{"compound": "Pt2PdSn", "space_group": "P4/mmm", "method": "GGA-PBEsol", "formation energy [eV/atom]": -0.47}
{"compound": "CuSnAsSb", "space_group": "R3m", "method": "HSE", "remark": "doubtful: it includes the strain energy of another functional's geometry", "formation energy [eV/atom]": 0.10}
{"compound": "TaAu", "space_group": "P4/nmm", "method": "r²SCAN", "formation energy [eV/atom]": -0.08}
{"compound": "RbKCdO2", "space_group": "I4mm", "method": "r²SCAN", "formation energy [eV/atom]": -1.21}
{"compound": "Ir4S3OCl4", "space_group": "P3m1", "method": "HSE", "remark": "doubtful: it includes the strain energy of another functional's geometry", "formation energy [eV/atom]": -0.46}
{"compound": "Cd2GeSn3Se6", "space_group": "C2/m", "method": "PET-OMAD-S (machine-learned potential)", "formation energy [eV/atom]": -0.40}
{"compound": "CsGaPH", "space_group": "P3m1", "method": "DFT-LDA", "formation energy [eV/atom]": -0.50}
{"compound": "SrAu2AlSn", "space_group": "Imm2", "method": "PET-OMat-S (machine-learned potential)", "formation energy [eV/atom]": -0.58}
{"compound": "BaTa2F6", "space_group": "P-31m", "method": "WC", "formation energy [eV/atom]": -2.64}
{"compound": "Ba2NbSnO6", "space_group": "Fm-3m", "method": "GGA-PBEsol", "formation energy [eV/atom]": -2.61}
{"compound": "TaMo3Au2", "space_group": "Amm2", "method": "MS-PBEl", "formation energy [eV/atom]": 0.03}
{"compound": "CaCdSi", "space_group": "P4/nmm", "method": "PET-OMAD-S (machine-learned potential)", "formation energy [eV/atom]": -0.36}
{"compound": "MgBe2Se3", "space_group": "Cc", "method": "PET-OMat-S (machine-learned potential)", "formation energy [eV/atom]": -0.91}
{"compound": "Ru2AgGa4", "space_group": "I4/mmm", "method": "BEEF-vdW", "formation energy [eV/atom]": -0.10}
{"compound": "Mg4Hg2Te3S3", "space_group": "P1", "method": "HSE", "formation energy [eV/atom]": -0.91}
{"compound": "SrPd4Ag", "space_group": "F-43m", "method": "HSE", "remark": "doubtful: it includes the strain energy of another functional's geometry", "formation energy [eV/atom]": -0.41}
{"compound": "KGaSe2", "space_group": "I-42d", "method": "HSE", "formation energy [eV/atom]": -1.05}
{"compound": "RbScPH", "space_group": "P63mc", "method": "mBEEF", "formation energy [eV/atom]": -0.79}
{"compound": "InGa2Al2P5", "space_group": "Imm2", "method": "r2SCAN+D3(BJ)-ATM", "formation energy [eV/atom]": -0.56}
{"compound": "Rb2SeF4Br2", "space_group": "I4/mmm", "method": "SevenNet-l3i5 (machine-learned potential)", "formation energy [eV/atom]": -1.87}
{"compound": "LiGeSb", "space_group": "P63mc", "method": "r2SCAN+SOC", "formation energy [eV/atom]": -0.21}
{"compound": "MgCd3SeTeS2", "space_group": "Amm2", "method": "HSE", "formation energy [eV/atom]": -0.86}
{"compound": "InAlB2N4", "space_group": "Pm", "method": "GGA-PBEsol", "formation energy [eV/atom]": -0.69}
{"compound": "SrBa3S4", "space_group": "P4/mmm", "method": "GGA-PBEsol", "formation energy [eV/atom]": -2.14}
{"compound": "Rb2SF4Br2", "space_group": "I4/mmm", "method": "GGA-PBEsol", "formation energy [eV/atom]": -1.77}
{"compound": "HfGe3Zr4N2", "space_group": "Fmmm", "method": "DFT-LDA", "remark": "doubtful: it includes the strain energy of another functional's geometry", "formation energy [eV/atom]": -0.61}
{"compound": "Sr4BrCl7", "space_group": "Pm", "method": "DFT-LDA", "formation energy [eV/atom]": -2.84}
{"compound": "CaNiCN", "space_group": "P4/nmm", "method": "SCAN", "formation energy [eV/atom]": -0.62}
{"compound": "BiSbTe2Br2", "space_group": "Pm", "method": "MACE-MPA-0+D3(BJ) (machine-learned potential)", "formation energy [eV/atom]": -0.55}
{"compound": "CaSc2Pt3", "space_group": "P4/mmm", "method": "HSE", "remark": "doubtful: it includes the strain energy of another functional's geometry", "formation energy [eV/atom]": -1.25}
{"compound": "TaV2CN2", "space_group": "Cm", "method": "HSE", "remark": "doubtful: it includes the strain energy of another functional's geometry", "formation energy [eV/atom]": -0.88}
{"compound": "LiHgBiF6", "space_group": "P3", "method": "r²SCAN", "formation energy [eV/atom]": -2.39}